First-principles data

Calculations on ZrTiMn2Co2 (space group P-4m2) (2 + 2 superlattice) with PBEsol yield an E_form of -0.30 eV atom⁻¹.
Calculations on FeRuSi4 (space group P4/mmm, tetragonal) (1/1 superlattice) with r2SCAN yield a volume per atom of 13.3 Å3/atom.
Calculations on hexagonal Y2O3 (space group P-3m1, trigonal) with SevenNet-0 (machine-learned potential) yield a bulk modulus B_0 of 141 GPa. Measurements on Y2O3 (Ia-3) find a bulk modulus of 145 GPa.
Calculations on SnTeSe (space group P3m1, trigonal) (1/1 superlattice) with N12-SX yield a calculated band gap of 0.00 eV.
With OFR2, we obtain for VCrW6 (space group Pmmm, orthorhombic) (1/1 superlattice) a density of states within about 0.4 eV of the Fermi energy of 0.479 states/eV per atom.
Calculations on Sr2InSi (space group Amm2, orthorhombic) with r2SCAN yield a volume per atom of 32.1 Å3/atom.
With r2SCAN, we obtain for MgMnW2O8 (space group P-1) (2 + 2 superlattice) (remark: not the ground state) an electron effective mass of 2.09 m₀.
With r2SCAN, we obtain for Y3PAs2 (space group I4/mmm, tetragonal) an E_form of -1.85 eV atom⁻¹.
With SevenNet-l3i5 (machine-learned potential), we obtain for Bi2VSbO8 (space group I-4) (1 + 1 superlattice) a volume per atom of 13.6 Å3/atom.
Calculations on TiNbCo4 (space group Pmma) (2 + 2 superlattice) with SevenNet-0 (machine-learned potential) yield a bulk modulus B_0 of 187 GPa.
With PBEsol, we obtain for VSnO4 (space group P-421m) (2 + 2 superlattice) an E_form of -2.03 eV atom⁻¹.
Calculations on NbCrB3 (space group Amm2) (1 + 1 superlattice) with PBEsol yield a net magnetic moment μ of 0.12 Bohr magnetons per atom.
Calculations on W2Co5Ir5 (space group Pmma) (2 + 2 superlattice) with r2SCAN yield a net magnetic moment μ of 0.55 Bohr magnetons per atom.
Calculations on Sn3Pb3Se2Te4 (space group Pm, monoclinic) with HSE06 yield a calculated band gap of 0.33 eV.
Calculations on Pt3Cu2 (space group R-3m, rhombohedral) with r2SCAN+D3(BJ)-ATM yield a calculated band gap of 0.00 eV.
Calculations on ZrS2 (space group R-3m, rhombohedral) with HSE12s yield a calculated band gap of 1.62 eV. In the lab, ZrS2 (phase not stated) shows a band gap of 1.7 eV (bulk).
With r2SCAN+rVV10, we obtain for ZrWSe4 (space group R3m, rhombohedral) (1/1 superlattice) a density of states within about 0.4 eV of the Fermi energy of 0.261 states/eV per atom, a Hill-averaged shear modulus G_H of 24.48 GPa, a polycrystalline Young's modulus (Hill) of 62.07 GPa, an elastic constant C11 of 145.4 GPa, an elastic constant C12 of 57.66 GPa and an elastic constant C13 of 9.95 GPa.
Calculations on FeMoCoPt (space group P4/mmm, tetragonal) (2/2 superlattice) with BEEF-vdW (remark: doubtful) yield a net magnetic moment μ of 0.90 Bohr magnetons per atom.
Calculations on a sheet of PbAt2 (two layers, turned 180°, At over Pb) with PBEsol+SOC yield a VBM depth below vacuum of 5.08 eV.
Calculations on Rh3Sn (space group Pm-3m) with LDA yield a density of states within about 0.4 eV of the Fermi energy of 1.139 states/eV per atom.
Calculations on Sn4S4Se3Te (space group P3m1, trigonal) with r2SCAN+D3(BJ) yield a volume per atom of 25.3 Å3/atom.
Calculations on WV4Al (space group F-43m, cubic) with r2SCAN+SOC yield a density of states within about 0.4 eV of the Fermi energy of 1.175 states/eV per atom.
With r2SCAN, we obtain for TaTiCo2Pt2Al2 (space group Pmm2) (1 + 1 superlattice) an average distance between Ta and its 12 nearest neighbours of 2.734 Å.
Calculations on BaPbTi2O6 (space group P4mm) (1 + 1 superlattice) with PBEsol yield a strong optical absorption onset E_onset at 10 μm⁻¹ of 3.013 eV, a reflectance R at λ = 589 nm of 23.82 %, a real refractive index (589 nm) of 2.907, an optical constant k at λ = 589 nm of 0.002, a real refractive index (193 nm) of 2.057 and an optical constant k at λ = 193 nm of 1.739.